Computed values

## Mg3MoO6 (R3)
r2SCAN, with faces that a learned potential relaxed and DFT didn't results
E_form of a 5 nm particle from MLFF-relaxed slabs not re-relaxed in DFT: -2.525 eV/atom

## PdTe (No. 84), face: (0 0 1)
r2SCAN+rVV10, with faces that a learned potential relaxed and DFT didn't results
E_form of a 5 nm particle from MLFF-relaxed slabs not re-relaxed in DFT: -0.160 eV/atom

## Sc₆GeS₃ (No. 11)
r2SCAN, with faces that a learned potential relaxed and DFT didn't results
E_form of a 5 nm particle from MLFF-relaxed slabs not re-relaxed in DFT: -1.271 eV/atom

## BiMg₂O₂(PO₄) (No. 63)
r2SCAN, with faces that a learned potential relaxed and DFT didn't results
E_form of a 5 nm particle from MLFF-relaxed slabs not re-relaxed in DFT: -2.397 eV/atom